Calculated properties

compound  case  functional  remark  ΔEr for forming the adsorbed products from the non-interacting reactants [eV]
bare TiN(100) slab  reaction RuO4 → RuO3* + O* at a full inhibitor layer of 2,2,6,6-tetramethyl-3,5-heptanedione (enol) (bound by Hthd → C11H19O2* + ½ H2; 1.7 per nm²), 1.78 nm² cell  rev-vdW-DF2//r²SCAN+rVV10  not checked against measurements; its electronic state is in doubt; other bonds change too  -7.33